Compound  Space group  System  Theory  Remark  Result
hexagonal AgAuY<sub>2</sub>O<sub>4</sub>  P-6m2  -  DFT (PBEsol)  doubtful  m<sub>h</sub>* (harmonic average over directions) 0.708 mₑ
tetragonal ordered CdSe<sub>0.8</sub>Te<sub>0.2</sub>  I-4m2  -  DFT-LDA  -  m<sub>h</sub>* (harmonic average over directions) 0.134 mₑ; arithmetic mean of the Voigt and Reuss shear moduli 13.21 GPa; Young's modulus (Voigt–Reuss–Hill average) 36.99 GPa; single-crystal elastic constant C11 87.68 GPa; single-crystal elastic constant C12 43.55 GPa
orthorhombic ordered SnZr<sub>0.5</sub>Ti<sub>0.5</sub>O<sub>3</sub>  Pmm2  uniaxial ε_[001] = +3%, ε<sub>⊥</sub> = 0  DFT-LDA  doubtful  m<sub>h</sub>* (harmonic average over directions) 0.572 mₑ
epsilon-silver vanadium oxide  -  uniaxial ε_[001] = +3%, ε<sub>⊥</sub> = 0  DFT (PBE)  doubtful  m<sub>h</sub>* (harmonic average over directions) 1.976 mₑ